crystal	system	method	remark	result
amorphous In-Zn oxide (In:Zn = 1:1)	O atom (bonded to 4 In; 3.93 Å from the defect) at an O vacancy holding one H (charge -1; as H on metal; the missing O was bonded to 3 In and 1 Zn; nearest metals In at 1.7 Å, In at 2.3 Å, In at 2.5 Å, In at 2.5 Å and Zn at 3.5 Å)	DFT (r2SCAN)	such values missed their lab check; a learned potential made the glass; it may ionize in a larger cell; metals trap two of the electrons, and in HSE06 such forms are almost never as stable as charge +1	¹⁷O NMR quadrupolar coupling parameter C_Q -1.39 MHz; ηQ 0.06
amorphous InGaZnO4 of low density (5.24 g/cm³)	O atom (bonded to 1 In, 1 Ga and 1 Zn; 2.49 Å from the defect) at an O vacancy (charge 0; the missing O was bonded to 1 In, 1 Ga and 1 Zn; nearest metals Zn at 1.7 Å, In at 1.7 Å, Ga at 2.8 Å, In at 3.1 Å and Ga at 3.3 Å)	HSE06 on r2SCAN geometries	such values missed their lab check; a learned potential made the glass	¹⁷O NMR quadrupolar coupling parameter C_Q 3.70 MHz
amorphous In-Ga-Zn oxide (In:Ga:Zn = 5:1:3)	O atom (bonded to 2 In and 1 Ga; 3.50 Å from the defect) at an O vacancy (charge +2; the missing O was bonded to 1 Ga and 2 Zn; nearest metals Zn at 2.4 Å, Zn at 2.5 Å, Ga at 2.7 Å, In at 2.9 Å and Ga at 3.4 Å)	HSE06 on r2SCAN geometries	such values missed their lab check; a learned potential made the glass; the sign means little, as η is near 1	¹⁷O NMR quadrupolar coupling parameter C_Q -4.77 MHz
amorphous phase of In-Ga-Zn-O with 2:1:1 cation stoichiometry	O atom (bonded to 3 In and 1 Ga; 2.97 Å from the defect) at an O vacancy holding one H (charge +1; as H on metal; the missing O was bonded to 2 In and 1 Ga; nearest metals In at 2.1 Å, In at 2.1 Å, Ga at 2.8 Å, Zn at 3.7 Å and Ga at 3.9 Å)	DFT (r2SCAN)	such values missed their lab check; a learned potential made the glass; includes a lasting rearrangement of the glass	¹⁷O NMR quadrupolar coupling parameter C_Q -3.38 MHz; ηQ 0.28
indium zinc oxide (amorphous, 2 In per 1 Zn)	O atom (bonded to 2 In and 1 Zn at 1.99 to 2.05 Å), undefected host, quenched structure no. 1	r2SCAN with semicore states	such values missed their lab check; a learned potential made the glass	¹⁷O NMR quadrupolar coupling parameter C_Q 4.63 MHz
Ga2O3 in the amorphous phase	O atom (bonded to 3 Ga; 2.66 Å from the defect) at an O vacancy holding one H (charge +1; as H on metal; the missing O was bonded to 3 Ga; nearest metals Ga at 1.8 Å, Ga at 2.0 Å, Ga at 2.9 Å, Ga at 3.0 Å and Ga at 3.4 Å)	LAK on r2SCAN geometries	such values missed their lab check; a learned potential made the glass	¹⁷O NMR quadrupolar coupling parameter C_Q 6.31 MHz
amorphous phase of In-Ga-Zn-O with 1:2:1 cation stoichiometry	O atom (bonded to 2 In and 1 Ga; 2.96 Å from the defect) at an O vacancy (charge 0; the missing O was bonded to 1 In and 2 Ga; nearest metals In at 1.6 Å, Ga at 1.7 Å, Ga at 2.1 Å, Ga at 3.5 Å and Ga at 3.7 Å)	DFT (r2SCAN)	such values missed their lab check; a learned potential made the glass	¹⁷O NMR quadrupolar coupling parameter C_Q 5.07 MHz; ηQ 0.58
amorphous In-Ga-Zn oxide (In:Ga:Zn = 1:3:2)	O atom (bonded to 2 In and 1 Ga; 3.43 Å from the defect) at an O vacancy holding two H (charge +2; as one H on metal and a hydroxyl; the missing O was bonded to 2 Ga and 1 Zn; nearest metals Ga at 1.7 Å, Zn at 1.9 Å, Ga at 2.5 Å, Ga at 3.1 Å and In at 3.5 Å)	HSE06 on r2SCAN geometries	such values missed their lab check; a learned potential made the glass	¹⁷O NMR quadrupolar coupling parameter C_Q 5.69 MHz
amorphous phase of In-Ga-Zn-O with 1:4:1 cation stoichiometry	O atom (bonded to 1 In, 2 Ga and 1 Zn; 2.69 Å from the defect) at interstitial H (charge -1; as H on metal; nearest metals Zn at 1.6 Å, Ga at 1.8 Å, Ga at 2.7 Å, Ga at 3.4 Å and Ga at 3.4 Å)	DFT (r2SCAN)	such values missed their lab check; a learned potential made the glass; usually not the lowest form at this charge; the sign means little, as η is near 1	¹⁷O NMR quadrupolar coupling parameter C_Q 4.21 MHz; ηQ 0.93
indium zinc oxide (amorphous, 1 In per 2 Zn)	O atom (bonded to 1 In and 3 Zn; 2.99 Å from the defect) at an O vacancy (charge 0; the missing O was bonded to 1 In and 3 Zn; nearest metals In at 1.9 Å, Zn at 2.0 Å, Zn at 2.5 Å, Zn at 2.6 Å and Zn at 3.3 Å)	DFT (r2SCAN)	such values missed their lab check; a learned potential made the glass; the structure isn't a minimum in HSE06; includes a lasting rearrangement of the glass	¹⁷O NMR quadrupolar coupling parameter C_Q -0.99 MHz; ηQ 0.84
amorphous In-Ga-Zn oxide (In:Ga:Zn = 3:1:1)	O atom (neighbours In at 2.12 Å (which has 6 O), In at 2.14 Å (6 O), In at 2.18 Å (5 O), In at 2.28 Å (4 O); 3.66 Å from the defect) at an O vacancy (charge 0; the missing O was bonded to 3 In; nearest metals In at 1.7 Å, In at 2.0 Å, In at 2.6 Å, Zn at 3.3 Å and In at 3.6 Å)	LAK on r2SCAN geometries	such values missed their lab check; a learned potential made the glass	¹⁷O NMR quadrupolar coupling parameter C_Q -1.15 MHz; ηQ 0.61
indium gallium oxide (amorphous, 1 In per 1 Ga)	O atom (bonded to 3 In and 1 Ga at 2.12 to 2.22 Å), undefected host, quenched structure no. 2	HSE06 on r2SCAN geometries	such values missed their lab check; a learned potential made the glass	¹⁷O NMR quadrupolar coupling parameter C_Q 3.25 MHz
amorphous phase of In-Ga-Zn-O with 3:1:2 cation stoichiometry	O atom (bonded to 2 In and 2 Zn at 1.98 to 2.21 Å) (the lower in coupling of 2 such), undefected host, quenched structure no. 2	LAK on r2SCAN geometries	such values missed their lab check; a learned potential made the glass	¹⁷O NMR quadrupolar coupling parameter C_Q -1.58 MHz
amorphous phase of In-Ga-Zn-O with 2:1:2 cation stoichiometry	O atom (neighbours Zn at 2.05 Å (which has 4 O), Zn at 2.06 Å (4 O), In at 2.13 Å (5 O), In at 2.38 Å (5 O); 2.29 Å from the defect) at an O vacancy holding one H (charge +1; as H on metal; the missing O was bonded to 3 In and 1 Ga; nearest metals Ga at 1.8 Å, In at 2.4 Å, In at 2.5 Å, In at 2.5 Å and Ga at 3.6 Å)	LAK on r2SCAN geometries	such values missed their lab check; a learned potential made the glass	¹⁷O NMR quadrupolar coupling parameter C_Q -2.80 MHz; ηQ 0.58
gallium zinc oxide (amorphous, 1 Ga per 2 Zn)	O atom (bonded to 2 Ga and 2 Zn; 3.03 Å from the defect) at an O vacancy holding one H (charge -1; as H on metal; the missing O was bonded to 2 Ga and 1 Zn; nearest metals Ga at 1.6 Å, Ga at 1.7 Å, Zn at 2.1 Å, Zn at 2.6 Å and Zn at 3.5 Å)	DFT (r2SCAN)	such values missed their lab check; a learned potential made the glass; metals trap two of the electrons, and in HSE06 such forms are almost never as stable as charge +1; the sign means little, as η is near 1	¹⁷O NMR quadrupolar coupling parameter C_Q 1.38 MHz; ηQ 0.94
amorphous phase of In-Ga-Zn-O with 1:1:2 cation stoichiometry	O atom (bonded to 1 In, 1 Ga and 2 Zn; 3.41 Å from the defect) at interstitial H (charge -1; as a hydroxyl; nearest metals Zn at 2.6 Å, Zn at 2.6 Å, Ga at 2.6 Å, Ga at 2.6 Å and In at 2.9 Å)	DFT (r2SCAN)	such values missed their lab check; a learned potential made the glass; metals trap two of the electrons, and in HSE06 such forms are almost never as stable as charge +1; includes a lasting rearrangement of the glass	¹⁷O NMR quadrupolar coupling parameter C_Q 3.81 MHz; ηQ 0.28